Simulation summary

HfO₂:(Y,V) in the polar Pca2₁ phase, on 6.25% and 6.25% of cation sites respectively, stress-free, one quasi-random Hf28Y2V2O64 cell by r2SCAN+rVV10 -> effective coordination number of Y 6.7, mean bond length of Y 2.257 Å, effective coordination number of Hf 6.6, mean bond length of Hf 2.124 Å, effective coordination number of V 4.6, mean bond length of V 1.843 Å